First-principles data

- Al3ZnCuNa2Si2 (space group Imm2, no. 44): r²SCAN elastic modulus 88 GPa
- ZnBaO2 (space group P3121, no. 152): HSE06 with spin-orbit coupling where it matters, at 300 K m*_DOS,e (HSE06) 0.39 m₀
- Cu6CsGe2 (space group P4/mmm, no. 123): r²SCAN enthalpy of formation 0.04 eV/atom
- Sc4MnMgSe8 (space group F-43m, no. 216): r²SCAN volume 24.7 Å3/atom
- Tm7P3S6 (space group P-31m, no. 162): r²SCAN shear modulus G 47 GPa, elastic modulus 114 GPa
- Cu9SrSi4 (space group I4/mcm, no. 140): r²SCAN bulk modulus 136 GPa
- CaAgHgScO4 (space group P2/m): r²SCAN enthalpy of formation -2.18 eV/atom
- La3NaO5 (space group R-3m, no. 166): r²SCAN bulk modulus 110 GPa